First-principles data

Cu$_3$AgIn$_4$Te$_8$ (R3m) | HSE06 | electronic density of states near the Fermi level (within about 0.4 eV) 0.057 states/eV per atom
CoNiGe$_4$ (Fmmm), Sn$_{Ge}$, 1 of 16 replaced | PBEsol | electronic density of states near the Fermi level (within about 0.4 eV) 0.404 states/eV per atom
ZrTi3Fe4 (P4/mmm), neutral Ti-on-Zr antisite, 32-atom cell | PBEsol (remark: doubtful) | electronic density of states near the Fermi level (within about 0.4 eV) 0.560 states/eV per atom
HfTaGa (Ima2) | r²SCAN+SOC | electronic density of states near the Fermi level (within about 0.4 eV) 0.441 states/eV per atom
NbMn4In (F-43m), Pb substituting for In, 1 in 4 | HSE06 | electronic density of states near the Fermi level (within about 0.4 eV) 0.448 states/eV per atom | spin polarization near the Fermi level -22.62 % | net spin magnetization integrated over the cell 53.94 μ_B | highest spin magnetic moment among all atomic sites 3.684 μ_B
Nb$_3$SnS$_8$ (Cm) | rev-vdW-DF2 (remark: doubtful: the average over energy may be far from the value at the Fermi level itself, and can even change the other way) | electronic density of states near the Fermi level (within about 0.4 eV) 0.615 states/eV per atom
In$_8$P$_7$As (Pmmm), neutral As$_{In}$ (site 3 of 4), supercell size: 32 atoms | PBEsol | electronic density of states near the Fermi level (within about 0.4 eV) 0.439 states/eV per atom
PdAl$_2$ (Fm$\bar{3}$m), Hg$_{Al}$, 1 of 32 replaced | r²SCAN+rVV10+SOC (remark: doubtful) | electronic density of states near the Fermi level (within about 0.4 eV) 0.337 states/eV per atom
Pt$_5$Se$_7$Te$_3$ (Cm) | mBEEF | electronic density of states near the Fermi level (within about 0.4 eV) 0.279 states/eV per atom
BaBiO$_3$ (barium bismuthate) (P$\bar{1}$) | r²SCAN | electronic density of states near the Fermi level (within about 0.4 eV) 0.034 states/eV per atom
Nb$_2$CoIr$_5$ (I4/mmm) | BEEF-vdW | electronic density of states near the Fermi level (within about 0.4 eV) 0.584 states/eV per atom | ΔE$_{mix}$ vs. Pm$\bar{3}$m NbIr$_3$ and Pm$\bar{3}$m NbCo$_3$ 9.483 meV atom⁻¹
Pt$_5$Sn$_2$ (P4/mmm), Au$_{Pt}$ (12-fold site), 1 of 20 replaced | HSE06 | electronic density of states near the Fermi level (within about 0.4 eV) 0.182 states/eV per atom